Ru (P6$_{3}$/mmc), interstitial carbon paired with off-centre substitutional fluorine on the ruthenium site, 96-atom host supercell; PBEsol on rescaled r2SCAN geometries (remark: not checked against measurements; may include binding to the vacancy beside F; the interaction reaches far, so further shells and periodic images may matter); binding energy (of the most stable configuration found, positive if they attract): 0.859 eV
Mo (Im-3m, no. 229), Cu_Mo–F_Mo pair (with F off-center), cell with 108 lattice sites, actual separation 2.58 Å, nominal site separation 2.73 Å, 1 bridging host atom, F 4-fold coordinated to Mo; PBEsol on rescaled r2SCAN geometries (remark: the same calculation in r2SCAN missed its lab check on indium's pairs in Cu and Ag; may include binding to the vacancy beside F; the interaction reaches far, so further shells and periodic images may matter); binding energy (positive if they attract): 0.533 eV